* tetragonal TiNF in P4/nmm, wavelength: 850, thickness: 1500, diameter: 30, bias: 3, gap: HSE06, bands: hse06: a photodiode's simulation (drift-diffusion, with HSE06's gap and carriers and r2SCAN+rVV10's spectrum) (remark: for evenly absorbed light, since the calculation absorbs none) saturation current density 2874.9 A/cm²